First-principles data

HfTi2VO8 in Immm, No. 71, (001) slab, 9.9-Å-thick slab by HSE06 => ionization potential (IP) 7.39 eV
CrRu3 in P6_3/mmc, No. 194, (10-10) slab, 11.5-Å-thick slab by r²SCAN => average nearest-neighbor distance 2.534 Å, film thickness (nucleus to nucleus) 10.63 Å, minimum distance between any two atoms 2.444 Å
LaSc2Ga2 in I4/mmm, No. 139, (100) slab, 8.8-Å-thick slab by rMS-RPBEl => work function Φ 2.86 eV
Sb2Se3 in P21/m by HSE06 => calculated largest gap near EF 0.526 eV, calculated highest occupied to lowest unoccupied eigenvalue gap 0.526 eV; vs lab value: Sb2Se3 (orthorhombic, Pnma): band gap 1.2 eV (0 K, approximate)